| compound | space group | theory | remark | ΔH_f [eV/atom] |
|---|---|---|---|---|
| BiK2IO6 | Fm-3m | r2SCAN+D4 | doubtful: it includes the strain energy of another functional's geometry | -1.31 |
| Zn2Mg3Ag | Amm2 | MACE-MPA-0 (machine-learned potential) | - | -0.10 |
| In2PdIrMg4 | P-6m2 | HSE06 hybrid DFT | - | -0.46 |
| TaAg | P4/mmm | PET-OMat-S (machine-learned potential) | - | 0.36 |
| Hf2TaC3 | I4/mmm | BEEF-vdW | - | -0.91 |
| Sn2Se2S | Pm | rVV10 | - | -0.41 |
| Sc2LaAl9 | R-3m | HSE06 hybrid DFT | doubtful: it includes the strain energy of another functional's geometry | -0.41 |
| B3P2Bi | P3m1 | DFT (PBEsol) | - | 0.20 |
| ZnAuAgSiTe4 | I-4 | PET-OMat-S (machine-learned potential) | - | -0.15 |
| ordered HgSe0.125Te0.875 | P-42m | r2SCAN meta-GGA | - | -0.20 |
| NbV3C2N2 | Pmm2 | r2SCAN-L | doubtful: it includes the strain energy of another functional's geometry | -0.71 |
| IrRuGeSi | P4mm | r2SCAN+SOC | - | -0.26 |
| PbCd4S5 | I4/mmm | MS1 | - | -0.46 |
| LuAuTe2 | R-3m | PET-OMat-S (machine-learned potential) | - | -0.79 |
| In3Ag | P4/mmm | r2SCAN meta-GGA | - | 0.01 |
| KAg2PS4 | I-42m | DFT (PBEsol) | - | -0.50 |
| Pd2Nb | Cmcm | MACE-MPA-0 (machine-learned potential) | - | -0.40 |
| In4HgAs4Se | R3m | GAM | - | -0.12 |
| Ba2SrBr5Cl | Cm | DFT (PBEsol) | - | -2.40 |
| TiLaO | P4/nmm | r2SCAN meta-GGA | - | -1.96 |
| AuCuS4Cl2 | C2 | DFT-LDA | doubtful: it includes the strain energy of another functional's geometry | -0.29 |
| CdRbSbF6 | P312 | SevenNet-0 (machine-learned potential) | - | -2.36 |
| Zn2Ir4TiHf | P4/mmm | HSE06 hybrid DFT | doubtful: it includes the strain energy of another functional's geometry | -0.89 |
| ZnAu5Ba | I-4m2 | r2SCAN meta-GGA | - | -0.41 |